First-principles data

[HSE06//r2SCAN+rVV10] rearranged form of amorphous InGaZnO4 with OH, after adsorbing 3.4 HF per nm², removal of one surface atom as InF3(g), 1.16 nm² cell (remark: not checked against measurements; a rebuilt layer, which a real surface needn't reach; an upper bound; one patch of a glass that a learned potential made): energy of removal at the most favourable site found, using surface ligands where any are needed = 3.73 eV
[DFT (LDA)] cation-codoped polar orthorhombic HfO2 containing Sc (3.12% of cation sites) and Ta (3.12% of cation sites), 0 GPa, Hf30ScTaO64 quasirandom supercell, single configuration, single domain, 1-axis on the long axis, 3-axis on the polarization vector as defined from cubic fluorite (remark: not checked against measurements): elastic tensor component C44 = 96 GPa, elastic tensor component C55 = 101 GPa, elastic tensor component C66 = 144 GPa
[r2SCAN with spin–orbit coupling + Boltzmann transport with a constant mean free path] cubic perovskite ScRh3B, r2SCAN-relaxed structure (remark: the same calculation in r2SCAN missed its lab check): ordinary low-field Hall coefficient RH at 295 K (negative for electrons) = 1.20 ×10⁻¹⁰ m³/C
[ωB97M-V//ωB97X-D3(BJ)] gas-phase dissociation InMe2Br⁺ → InMe2⁺ + Br (remark: not checked against measurements): fragmentation energy at 0 K = 0.71 eV
[HSE06 ΔSCF on r2SCAN+rVV10 geometries] Al2O3 (amorphous, 7.2 surface OH per nm²), C atom (bonded to 2 O and C) of intact adsorbed EtCOOH, at a coverage of 0.90/nm² (remark: not checked against measurements; one small patch, and a learned potential made the glass; the surface is metastable, as it has a lower form; less sure, as electrons probably drifted into a level that the hole pulls down): core-level C 1s binding-energy shift (relative to C bonded to 2 O and C in gaseous EtCOOH) = 0.05 eV
[RPBE + transition-state theory with r2SCAN vibrations] Al3Li (Pm-3m), Li_Al-V_Al pair (remark: the same calculation in r2SCAN missed its lab check on diffusion in compounds): log₁₀ of the defect's own diffusivity (cm²/s, not multiplied by defect concentration) at 300 °C = -7.9
[r2SCAN+rVV10] tetragonal (P42/nmc) ZrO2 with Ba on 6.25% of the cation sites and compensating vacancies on 3.12% of the O sites, clamped to the polar phase's (111) plane at 0% biaxial strain, in its own lowest orientation, one quasi-random Zr30Ba2O62 cell (remark: the tetragonal cell is distorted, and is tetragonal only on average): average transverse effective charge Z*T of Ba = 2.79 e, average transverse effective charge Z*T of Zr = 5.41 e, average transverse effective charge Z*T of O = -2.71 e
[r2SCAN+rVV10] a 3-atom Cu cluster on bare RuO2(110), lowest form found, unreacted with the surface (remark: this method missed its lab check; the slab's magnetism may be an artefact): Eb/n relative to isolated adatoms (positive = attractive) = 0.79 eV, dissociation energy for loss of one atom as an isolated adatom = 0.84 eV, excess energy per atom relative to the bulk metal = 0.89 eV, mean adsorption energy per atom relative to free atoms (positive = exothermic) = 3.24 eV
[hybrid DFT (HSE06)] oxygen vacancy near the interface of (0001)-oriented Al0.25Ga0.75N with Al2O3, 1.1 Å into amorphous Al2O3 from interface 2 (N face, (000-1), of Al0.25Ga0.75N), site bonded to 3 Al (remark: one site in one model; a metastable level; the defect moves or rebonds away from this site; this method missed its lab check): vertical trap level above EV of Al0.25Ga0.75N, charge state +1 → 0 = 2.49 eV, ionic relaxation energy in charge state 0 after a vertical transition from charge state +1 = 0.97 eV, vertical trap level above EV of Al0.25Ga0.75N, charge state 0 → +1 = 0.66 eV, ionic relaxation energy in charge state +1 after a vertical transition from charge state 0 = 0.86 eV, ΔQ = (Σ mi ΔR_i²)^½ between charge states +1 and 0 = 3.3 amu^½ Å
[LAK on r2SCAN geometries] amorphous In-Ga-Zn-O (In:Ga:Zn = 3:1:2), Zn atom (bonded to 4 O at 1.91 to 2.21 Å), no defects, quench #1 (remark: such values missed their lab check; a learned potential made the glass): ⁶⁷Zn C_Q = -18.0 MHz
[r2SCAN+rVV10] otherwise H-passivated 4H-SiC(000-1), reaction NH2* → NH* + H* (decomposition of an adsorbed fragment; the group's H moves to a surface C atom that is two bonds from its site) at two neighbouring top atoms (C-NH2 and bare C), 0.98 nm² supercell (remark: this method missed its lab check on barriers): forward activation energy = 1.18 eV, barrier for the reverse reaction = 1.55 eV
[RPBE-D3//r2SCAN+rVV10] O3 on GaN(0001) with 75% of top Ga sites capped by OH and 25% by H2O, associative (non-dissociative) adsorption at 0.95 nm⁻² (remark: not checked against measurements; the slab has an unscreened polarization field; the surface is metastable, as it has a lower form): adsorbate binding energy Eb (more negative = stronger binding) = -0.21 eV
[harmonic transition-state theory on optB88-vdW//rev-vdW-DF2] elementary step *H2O + *O → 2 *OH over W(110) (remark: the same calculation in rev-vdW-DF2 missed its lab check on barriers): log₁₀(k_−1/s⁻¹), reverse step, per site with θ = 1 for each reacting adsorbate, T = 300 °C = 10.0
[PBEsol ΔSCF on r2SCAN+rVV10 geometries] hydroxylated anatase TiO2(001), with 4.7 terminal OH per nm², Ti atom (in C6H15O3Ti; bonded to 3 O, and to 2 O of the surface) of the adsorbed product of the step O-Ti(OiPr)3* + H2O → O-Ti(OH)(OiPr)2* + iPrOH (earlier: Ti(OiPr)4 binds at O-H and loses OiPr as iPrOH), coverage 0.78 per nm² (remark: its lab check passed, but had no case like this; the real surface's full reconstruction is left out; its calibration, in a metal, may not carry over; the product may have lower forms; less sure for a transition metal in a compound): Ti 2p3/2 core-level binding energy (CLBE, from the surface's pre-adsorption vacuum level, aligned to one measured peak) = 462.64 eV
[r2SCAN on HSE06 geometries] alpha-quartz silicon(IV) oxide, Fe substitutional on Si, charge +1, spin 3/2, about C2 symmetry, nucleus: O with 2 Si at 1.60 to 1.63 Å, 3.5 Å from the atom with the most spin, mean of 2 alike (remark: in a test radical the isotropic part was over 25% off the all-electron value): isotropic part of the ¹⁷O hyperfine tensor = -1.26 MHz, uniaxial hyperfine constant b of the oxygen-17 nucleus (A∥ = a + 2b) = -0.42 MHz
[r2SCAN+rVV10] Ru_5 cluster on uncovered β-Mo2N(001), lowest-energy structure found, unreacted with the surface (remark: this method missed its lab check; rests on an intact structure that is metastable against reacting with the surface; the slab's magnetism may be an artefact): Eb/n relative to isolated adatoms (positive = attractive) = 0.37 eV, dissociation energy for loss of one atom as an isolated adatom = 0.68 eV, energy to split into supported clusters of 3 and 2 atoms = 1.54 eV
[DFT (r2SCAN)] amorphous ternary oxide containing indium and gallium in a mole ratio of 1 to 5, Ga atom (bonded to 4 O; 3.03 Å from the defect) at interstitial H (charge -1; as H on metal; nearest metals Ga at 1.5 Å, Ga at 2.5 Å, In at 2.5 Å, Ga at 3.0 Å and Ga at 3.2 Å) (remark: such values missed their lab check; a learned potential made the glass; usually not the lowest form at this charge; includes a lasting rearrangement of the glass): ⁷¹Ga QCC (C_Q) = 17.4 MHz, quadrupolar asymmetry = 0.73
[transition-state theory on PBEsol] a single Cu adatom on two layers of pseudomorphic Rh on Ir(111) (remark: not checked against measurements; the added element's arrangement is assumed; only a scale, as the barrier is under 3 kT): surface-diffusion hop rate per path, lowest-barrier direction, 250 °C = 1.4e+11 s⁻¹, surface-diffusion hop rate per path, lowest-barrier direction, 400 °C = 2.5e+11 s⁻¹
[HSE06 on r2SCAN geometries] amorphous ternary oxide containing gallium and zinc in a mole ratio of 1 to 5, Zn atom (neighbours O at 1.93, 2.01, 2.14 and 2.18 Å; nearest metal Zn at 2.96 Å; 2.03 Å from the defect) at an O vacancy (charge +1; the missing O was bonded to 4 Zn; nearest metals Zn at 2.0 Å, Zn at 2.0 Å, Zn at 2.1 Å, Zn at 2.2 Å and Zn at 2.8 Å) (remark: not checked against measurements; a learned potential made the glass; it may ionize in a larger cell; the isotropic part lacks core polarization; this form is never the stable one in HSE06): isotropic ⁶⁷Zn hyperfine coupling constant = 21.6 MHz, smallest-magnitude principal value of the ⁶⁷Zn hyperfine tensor = 19.1 MHz, principal ⁶⁷Zn hyperfine coupling constant of intermediate magnitude = 20.6 MHz, ⁶⁷Zn hyperfine principal value (largest in magnitude) = 25.1 MHz
[DFT-PBEsol] perovskite SrTiO3:Ca (7 Ca_Sr per 8 f.u.), one quasi-random cell, stress-free, space group Pm, pseudocubic axes a ≤ b ≤ c, single domain at 0 K and fixed strain (remark: the same calculation in r2SCAN+rVV10 missed its lab check; a very soft mode makes the permittivity uncertain along one axis; functionals disagree over twofold along one direction; functionals disagree on how polar it is; the cell is polar, so this may be a frozen ferroelectric's response; omits the quantum motion that keeps real SrTiO3 non-polar): minimum principal static relative permittivity = 288, intermediate principal static dielectric constant = 520, highest principal value of the static permittivity tensor = 790
[PBE0-D3(BJ) on a saddle from the learned potential OrbMol-v2] vapor-phase SiCl2 insertion into a bond of AlF3 producing Al(SiCl2F)F2 (remark: not checked against measurements; DFT didn't confirm this saddle): ΔEel(separated reactants → TS) for step 2 of 2 on the singlet potential energy surface = -77.3 kJ mol⁻¹
[rev-vdW-DF2] SiHBr* → SiBr* + H* on the Si-terminated (10-11) surface of hexagonal MoSi2 (remark: not checked against measurements): reaction energy with each species adsorbed separately = -0.49 eV
[DFT (LDA)] 6-layer stack of BN in Ab Bc Ca Ab Bc Ca stacking, stacking order: bottom → top, anions: uppercase (remark: not checked against measurements): vdW gap d_vdW between layers 1 and 2 from the bottom (atomic plane to atomic plane) = 3.228 Å, vdW gap d_vdW between layers 2 and 3 from the bottom (atomic plane to atomic plane) = 3.233 Å, vdW gap d_vdW between layers 3 and 4 from the bottom (atomic plane to atomic plane) = 3.233 Å, vdW gap d_vdW between layers 4 and 5 from the bottom (atomic plane to atomic plane) = 3.233 Å, vdW gap d_vdW between layers 5 and 6 from the bottom (atomic plane to atomic plane) = 3.228 Å
[DFT (r2SCAN)] vacancy-compensated Zn-doped Pca2₁ ZrO2, Zn on 3.12% of cation sites and vacancies on 1.56% of O sites, single-domain (111) epitaxial film at -2% in-plane biaxial strain, single Zr31ZnO63 SQS, 1 ∥ long axis, 3 ∥ polarization defined relative to the fluorite phase (remark: not checked against measurements): elastic tensor component C44 = 81 GPa, elastic tensor component C55 = 82 GPa, elastic tensor component C66 = 117 GPa
[HISS] SiO2/Si(001) interface, Si dangling bond (backed by three Si, a model of the Pb1 centre) with B in place of the Si near the interface, z = 0.7 Å into Si, with z = 0 at interface 2 (remark: one site in one model; not checked against measurements): passivation reaction energy (negative if exothermic) exchanging atoms with α-rhombohedral B and Si (Fermi level at mid-gap of Si) = 0.57 eV
[r2SCAN+rVV10] ZrO2:Si (Pca2₁, Si on 6.25% of cation sites), epitaxial constraint: polar phase (001), biaxial strain -3%, orientation of lowest energy for this phase, 1 SQS, Zr30Si2O64: cell volume normalized per cation site = 33.71 Å3, average biaxial film stress σf (compressive negative) = -2.6 GPa
[ωB97M(2) with measured sublimation enthalpies] reaction Pt(MeCp)(CH3)3(g) + H2(g) → Pt(s) + cyclo[C(CH2)CHCHCHCH](g) + 3 CH4(g) (remark: the same calculation in ωB97M-V missed its lab check): reaction enthalpy at 298 K = -1.86 eV
[optB86b-vdW] single-layer HfS2 capped with an oppositely oriented PtSe2 monolayer in the AbC AcB arrangement, stacking notation starts at the bottom, capitals mark anions, common in-plane lattice imposed on the layers (remark: not checked against measurements): electrostatic potential step Δφ across the slab (vacuum above minus below) = -18.4 mV, wavenumber of the rigid-layer shear mode = 14.3 cm^-1, out-of-plane rigid-layer mode frequency = 28.8 cm^-1
[LDA on r2SCAN+rVV10 geometries] free-standing Hf0.5Zr0.5O2 slab (parent phase: polar orthorhombic Pca21, orientation: (110), cation layers: 8), spontaneous polarization along c, Hf/Zr/Hf/Zr plane sequence, top and bottom surfaces each with 1 HCl added per 37 Å² (remark: not checked against measurements; sensitive to the arrangement of H): abs. face-to-face vacuum-level offset = 0.00 eV
[LAK] ScPtGa (Pnma), crystal structure from r2SCAN, cell edges b, a, c in order of increasing length: G/A (ballistic) across (001) = 0.387 ×10¹⁵ S/m², G/A (ballistic) across (100) = 0.636 ×10¹⁵ S/m², G/A (ballistic) across (010) = 0.526 ×10¹⁵ S/m², G/A (ballistic) across (110) = 0.603 ×10¹⁵ S/m², G/A (ballistic) across (101) = 0.588 ×10¹⁵ S/m², G/A (ballistic) across (011) = 0.501 ×10¹⁵ S/m²
[r2SCAN+rVV10] WOCl4 adsorbed on Si(100)-(2×1), with one H on each dimer atom, coverage 0.85 per nm², intact (remark: not checked against measurements; the gap nearly closes, so it's sensitive to the cell and method): adsorbate binding energy Eb (more negative = stronger binding) = -0.68 eV
[DD-RSH-CAM] GeAsSe (Pnna), Cl interstitial: dNN(Cl–As) at q = +1 = 2.14 Å, dNN(Cl–Ge) at q = -1 = 2.78 Å